At the DFT (r2SCAN) level, LaYAgAl (F4̄3m, cubic) shows a volume-normalized absorption cross section of a small nanosphere in water (400–700 nm) of 17 μm²/μm³ and a volume-normalized absorption cross section of a small nanosphere in water (700–1350 nm) of 6.0 μm²/μm³. At the DFT (r2SCAN) level, TaCrSi₄ (C2/m, monoclinic) shows a volume-normalized absorption cross section of a small nanosphere in water (400–700 nm) of 7.2 μm²/μm³ and a volume-normalized absorption cross section of a small nanosphere in water (700–1350 nm) of 4.0 μm²/μm³. According to DFT (r2SCAN), Y₂Ir₂Cu (Immm, orthorhombic) has a volume-normalized absorption cross section of a small nanosphere in water (400–700 nm) of 14 μm²/μm³ and a volume-normalized absorption cross section of a small nanosphere in water (700–1350 nm) of 6.6 μm²/μm³. According to DFT (r2SCAN), LaYRh₄Ge₄ (P4/mmm, tetragonal) has a volume-normalized absorption cross section of a small nanosphere in water (400–700 nm) of 18 μm²/μm³ and a volume-normalized absorption cross section of a small nanosphere in water (700–1350 nm) of 6.2 μm²/μm³. At the DFT (r2SCAN) level, Li₇Sn₂ (Cmmm, orthorhombic) shows a volume-normalized absorption cross section of a small nanosphere in water (400–700 nm) of 15 μm²/μm³ and a volume-normalized absorption cross section of a small nanosphere in water (700–1350 nm) of 4.7 μm²/μm³. At the DFT (r2SCAN) level, Sm₃Ru₂Ge₄ (C2/m, monoclinic) shows a volume-normalized absorption cross section of a small nanosphere in water (400–700 nm) of 15 μm²/μm³ and a volume-normalized absorption cross section of a small nanosphere in water (700–1350 nm) of 6.4 μm²/μm³. At the DFT (r2SCAN) level, Sc₈CoGa₃ (P6₃mc, hexagonal) shows a volume-normalized absorption cross section of a small nanosphere in water (400–700 nm) of 15 μm²/μm³ and a volume-normalized absorption cross section of a small nanosphere in water (700–1350 nm) of 4.1 μm²/μm³. At the DFT (r2SCAN) level, Y₈C₃NS₄ (R3̄m, rhombohedral) shows a volume-normalized absorption cross section of a small nanosphere in water (400–700 nm) of 12 μm²/μm³ and a volume-normalized absorption cross section of a small nanosphere in water (700–1350 nm) of 5.5 μm²/μm³. At the DFT (r2SCAN) level, Sr2In3Ga4Al (P-4m2) shows a volume-normalized absorption cross section of a small nanosphere in water (400–700 nm) of 11 μm²/μm³ and a volume-normalized absorption cross section of a small nanosphere in water (700–1350 nm) of 4.5 μm²/μm³. At the DFT (r2SCAN) level, CrFe (Cmme) shows a volume-normalized absorption cross section of a small nanosphere in water (400–700 nm) of 9.2 μm²/μm³ and a volume-normalized absorption cross section of a small nanosphere in water (700–1350 nm) of 3.5 μm²/μm³. At the DFT (r2SCAN) level, ZrPd2Bi (P4/mmm) shows a volume-normalized absorption cross section of a small nanosphere in water (400–700 nm) of 12 μm²/μm³ and a volume-normalized absorption cross section of a small nanosphere in water (700–1350 nm) of 4.9 μm²/μm³. According to DFT (r2SCAN), Ta₄Ni₂N (Fd3̄m, cubic) has a volume-normalized absorption cross section of a small nanosphere in water (400–700 nm) of 11 μm²/μm³ and a volume-normalized absorption cross section of a small nanosphere in water (700–1350 nm) of 4.6 μm²/μm³. At the DFT (r2SCAN) level, SrMgAgGe2 (I-4m2) shows a volume-normalized absorption cross section of a small nanosphere in water (400–700 nm) of 14 μm²/μm³ and a volume-normalized absorption cross section of a small nanosphere in water (700–1350 nm) of 9.9 μm²/μm³. At the DFT (r2SCAN) level, Ca₃Mg₂Ga (Cmmm, orthorhombic) shows a volume-normalized absorption cross section of a small nanosphere in water (400–700 nm) of 30 μm²/μm³ and a volume-normalized absorption cross section of a small nanosphere in water (700–1350 nm) of 7.0 μm²/μm³. According to DFT (r2SCAN), RuIrZn6 (Pmm2) has a volume-normalized absorption cross section of a small nanosphere in water (400–700 nm) of 15 μm²/μm³ and a volume-normalized absorption cross section of a small nanosphere in water (700–1350 nm) of 4.5 μm²/μm³. At the DFT (r2SCAN) level, CaSc₂Zr₃N₆ (C2/m, monoclinic) shows a volume-normalized absorption cross section of a small nanosphere in water (400–700 nm) of 8.5 μm²/μm³ and a volume-normalized absorption cross section of a small nanosphere in water (700–1350 nm) of 34 μm²/μm³. At the DFT (r2SCAN) level, HfTaCr (Imma) shows a volume-normalized absorption cross section of a small nanosphere in water (400–700 nm) of 13 μm²/μm³ and a volume-normalized absorption cross section of a small nanosphere in water (700–1350 nm) of 3.6 μm²/μm³. According to DFT (r2SCAN), B2 TbCd has a volume-normalized absorption cross section of a small nanosphere in water (400–700 nm) of 18 μm²/μm³ and a volume-normalized absorption cross section of a small nanosphere in water (700–1350 nm) of 6.2 μm²/μm³. According to DFT (r2SCAN), pyrite-type PdS2 (Pa-3) has a volume-normalized absorption cross section of a small nanosphere in water (400–700 nm) of 20 μm²/μm³ and a volume-normalized absorption cross section of a small nanosphere in water (700–1350 nm) of 18 μm²/μm³. At the DFT (r2SCAN) level, NdAu₂Si₂ (I4/mmm, tetragonal) shows a volume-normalized absorption cross section of a small nanosphere in water (400–700 nm) of 13 μm²/μm³ and a volume-normalized absorption cross section of a small nanosphere in water (700–1350 nm) of 6.1 μm²/μm³. At the DFT (r2SCAN) level, HfMoSb4 (Cm) shows a volume-normalized absorption cross section of a small nanosphere in water (400–700 nm) of 8.5 μm²/μm³ and a volume-normalized absorption cross section of a small nanosphere in water (700–1350 nm) of 2.7 μm²/μm³. At the DFT (r2SCAN) level, CaAu₆Sn₂ (P4/mmm, tetragonal) shows a volume-normalized absorption cross section of a small nanosphere in water (400–700 nm) of 17 μm²/μm³ and a volume-normalized absorption cross section of a small nanosphere in water (700–1350 nm) of 5.3 μm²/μm³. At the DFT (r2SCAN) level, HfZr₂Ni₄P₄ (Pm, monoclinic) shows a volume-normalized absorption cross section of a small nanosphere in water (400–700 nm) of 13 μm²/μm³ and a volume-normalized absorption cross section of a small nanosphere in water (700–1350 nm) of 4.1 μm²/μm³. At the DFT (r2SCAN) level, Sr₂Zn₃ (Cmce, orthorhombic) shows a volume-normalized absorption cross section of a small nanosphere in water (400–700 nm) of 27 μm²/μm³ and a volume-normalized absorption cross section of a small nanosphere in water (700–1350 nm) of 4.5 μm²/μm³.